When the reaction Si2H6* + Cl* → SiH3SiH2* + HCl* on Si-terminated NbSi2(10-12) precovered with 9.1 Cl per nm² (1.53 nm² cell) is calculated with rev-vdW-DF2 (remark: the layer has a lower arrangement that the search missed; the barrier may be too high, as the path starts above the reactants' lowest state; the surface itself rearranges; the layer rearranges into a higher form than its reference, and a lower one may exist; the search may have missed a lower arrangement of the layer; may include a further rebuilding of the surface), the Si-H distance in the transition state (breaking bond) is 1.88 Å, the H-Cl distance in the transition state (forming bond) is 1.57 Å, the magnitude of the transition state's imaginary frequency (rigid slab) is 915 cm-1, the net Bader charge on the adsorbate in the transition state is -0.17 e and the zero-point correction to the forward barrier is -0.12 eV.
We ran rev-vdW-DF2 on H loss from Si₃H₈* to give SiH₃SiH₂SiH₂* and H* on the Si-terminated (112) facet of tetragonal-phase MoSi₂ already carrying 8.1 Cl adatoms per nm² (A = 1.24 nm²) (remark: the layer has a lower arrangement that the search missed; the surface itself rearranges; the layer rearranges into a higher form than its reference, and a lower one may exist; may include a further rebuilding of the surface) and found that its Si-H distance in the transition state (breaking bond) is 1.86 Å, its magnitude of the transition state's imaginary frequency (rigid slab) is 722 cm-1, its net Bader charge on the adsorbate in the transition state is -0.05 e and its zero-point correction to the forward barrier is -0.08 eV.
When the H-loss step SiHN(C(CH₃)(NCH₃))(CH₃)* → SiN(C(CH₃)(NCH₃))(CH₃)* + H* on the mixed Ni/Si-terminated NiSi(010) slab (axes b < a < c) is calculated with rev-vdW-DF2, the Si-H distance in the transition state (breaking bond) is 1.72 Å, the magnitude of the transition state's imaginary frequency (rigid slab) is 753 cm-1, the net Bader charge on the adsorbate in the transition state is -1.08 e and the zero-point correction to the forward barrier is -0.11 eV.
We ran rev-vdW-DF2 on SiH(CH₃)₃* dissociating to Si(CH₃)₃* + H* on Ru(0001) at 3.1 Me-amd/nm² (1.59 nm² cell, Me-amd: N,N'-dimethylacetamidinate) (remark: the barrier may be too high, as the path starts above the reactants' lowest state) and found that its Si-H distance in the transition state (breaking bond) is 1.69 Å, its magnitude of the transition state's imaginary frequency (rigid slab) is 125 cm-1, its net Bader charge on the adsorbate in the transition state is -0.11 e and its zero-point correction to the forward barrier is 0.02 eV.
We ran rev-vdW-DF2 on the elementary step SiH₃N(CH₃)₂* → SiH₂N(CH₃)₂* + H* on the EtCp-precovered (3.4 per nm²) Si-terminated CoSi₂(111) surface (A = 1.49 nm²) (remark: the layer has a lower arrangement that the search missed; the barrier may be too high, as the path starts above the reactants' lowest state) and found that its Si-H distance in the transition state (breaking bond) is 1.66 Å, its magnitude of the transition state's imaginary frequency (rigid slab) is 276 cm-1, its net Bader charge on the adsorbate in the transition state is -0.30 e and its zero-point correction to the forward barrier is -0.05 eV.
We ran rev-vdW-DF2 on SiH₃CH₃* dissociation to SiH₂CH₃* and H* on C54-phase TiSi₂(131) with mixed Si/Ti termination (indexed with a < b < c) and found that its Si-H distance in the transition state (breaking bond) is 2.03 Å, its magnitude of the transition state's imaginary frequency (rigid slab) is 363 cm-1, its net Bader charge on the adsorbate in the transition state is -0.67 e and its zero-point correction to the forward barrier is -0.05 eV.
When the reaction SiH3N(CH3)2* → SiH2N(CH3)2* + H* on Si-terminated tetragonal WSi2(112) precovered with 4.8 CH3 per nm² (1.24 nm² cell) is calculated with rev-vdW-DF2 (remark: the surface itself rearranges), the Si-H distance in the transition state (breaking bond) is 1.73 Å, the magnitude of the transition state's imaginary frequency (rigid slab) is 150 cm-1, the net Bader charge on the adsorbate in the transition state is -0.27 e and the zero-point correction to the forward barrier is -0.04 eV.